When tetragonal Cu$_{3}$FeZr$_{4}$(110) surface [P4/mmm] (film 11.3 angstroms in thickness) is calculated with r2SCAN, the total magnetic moment per atom is 0.21 μ_B/atom. When 2H-NbSe2 [P63/mmc] is calculated with LDA, the DOS within ~0.4 eV of E$_{F}$ is 0.755 states/eV per atom. We ran r2SCAN on Zr-site Ti in monoclinic C$_{5}$Ta$_{2}$WZr$_{2}$ [C2/m] (1 of 6 replaced) and found that its cell length a is 5.523 Å, its cell parameter along the b axis is 3.188 Å, its cell length c is 13.14 Å, its average nearest-neighbor distance at the 6-coordinate dopant site is 2.245 Å and its volumetric strain based on volume per atom is -1.257 %. When rhombohedral Pb$_{3}$S$_{3}$SeSn(11$\bar{2}$0) surface [R3m] (film 4.2 angstroms in thickness) is calculated with HSE06, the calculated lowest direct bandgap is 2.154 eV. When Ga substituting for Co in NaH3Co2Mo2O10 [C2/m] (1 in 4) is calculated with PBE0-1/3 (remark: doubtful), the calculated maximum gap around the Fermi energy is 2.627 eV and the calculated E$_{LUMO}$ − E$_{HOMO}$ is 2.627 eV. When hexagonal CaCu$_{2}$Ge(10$\bar{1}$0) surface [P6$_{3}$/mmc] (film 10.7 angstroms in thickness) is calculated with OFR2, the calculated band gap is 0.00 eV. We ran SOGGA on monoclinic Au$_{3}$In$_{2}$Ni$_{4}$ [C2/m] and found that its E$_{form}$ is -0.09 eV/atom. We ran HSE06 on P substituting for Ge (site 2 of 7) in Sn2Si5Ge7 [P1] (1 in 14) and found that its calculated maximum gap around the Fermi energy is 0.837 eV and its calculated E$_{LUMO}$ − E$_{HOMO}$ is 0.000 eV. When orthorhombic CoGeV(010) surface [Pnma] (film 5.5 angstroms in thickness) is calculated with PBEsol, the DOS within ~0.2 eV of E$_{F}$ is 1.173 states/eV per atom, the spin polarisation of the electronic states near the Fermi level is -13.74 % and the maximum local spin moment is 0.617 μ_B. We ran r2SCAN on orthorhombic Co$_{2}$NiPd$_{6}$(010) surface [Fmmm] (film 11.1 angstroms in thickness) and found that its total magnetic moment per atom is 0.79 μ_B/atom. We ran PBEsol on Ag-site Sc in chalcopyrite AgAlTe$_{2}$ (1 of 10 replaced) and found that its energy of substitution is 0.32 eV. We ran EAM (force field) on orthorhombic Ag$_{4}$Pd$_{3}$(010) surface [Immm] (film 7.9 angstroms in thickness) and found that its surface energy is 1.21 J/m2. We ran r2SCAN on hexagonal AuCa$_{3}$Ge$_{2}$In$_{3}$(10$\bar{1}$0) surface [P$\bar{6}$2m] (film 6.3 angstroms in thickness) and found that its vacuum work function is 3.51 eV. We ran r2SCAN on Au3Cu2 [R-3m] and found that its DOS within ~0.4 eV of E$_{F}$ is 0.294 states/eV per atom. We ran r2SCAN on orthorhombic HfNiTi [Pnma] and found that its E$_{form}$ is -0.34 eV/atom. When tetragonal Co$_{2}$Sb$_{2}$Sr [I4/mmm] is calculated with r2SCAN, the cell length a is 4.382 Å, the cell length c is 11.02 Å, the mass density is 7.048 g/cc, the mean nearest-neighbour distance is 2.690 Å and the minimum interatomic distance is 2.495 Å. We ran PBEsol on NbMo7 [R-3m] and found that its DOS within ~0.4 eV of E$_{F}$ is 0.553 states/eV per atom. When a neutral vacancy on the O sublattice in rhombohedral O$_{3}$SiSn [R$\bar{3}$] (supercell size: 30 atoms, reference: pure elements) is calculated with PBEsol, the E$_{form}$ is 5.44 eV. We ran r2SCAN on trigonal Bi$_{2}$CaZn$_{2}$ [P$\bar{3}$m1] and found that its DOS within ~0.2 eV of E$_{F}$ is 0.043 states/eV per atom. We ran rVV10 on a nanosheet of monoclinic HfPt$_{2}$S$_{3}$Se$_{3}$ [Cm] (3-layer slab) and found that its calculated lowest direct bandgap is 0.534 eV. When a neutral Si antisite on the Nb site in tetragonal NbNiSi$_{2}$ [P4/nmm] (supercell size: 32 atoms, reference: pure elements) is calculated with OFR2 (remark: doubtful: it includes the strain energy of another functional's geometry), the E$_{form}$ is 4.35 eV. When Ir-site Ru (site 2 of 3) in orthorhombic Ir$_{4}$La$_{2}$MgSi$_{3}$ [C222] (1 of 12 replaced) is calculated with r2SCAN, the energy of substitution is 0.39 eV. We ran rVV10 on rhombohedral AcBrFI [R3m] (remark: without LO-TO splitting) and found that its top zone-centre optical mode is 268 cm-1. When Se-site P (2-fold site) in orthorhombic Ge$_{2}$Na$_{2}$Se$_{6}$Zn [Fmmm] (1 of 24 replaced) is calculated with PBEsol, the energy of substitution is 1.76 eV.